Calculated properties

Formula & Symmetry & Case & Method & Remark & Result \\
\hline
Pd$_{4}$Sr$_{2}$As$_{3}$ & I$\bar{4}$m2, #119 & (100) slab, slab thickness = 6.4 Å & PBEsol & doubtful & density of states within about 0.2 eV of the Fermi energy 0.497 states/eV per atom \\
AlCuCoIr & - & (110) film, film thickness ~8 Å & r2SCAN & - & density of states within about 0.2 eV of the Fermi energy 0.586 states/eV per atom; spin polarization around the Fermi energy -25.52 %; highest spin moment of any atom 1.987 Bohr magnetons \\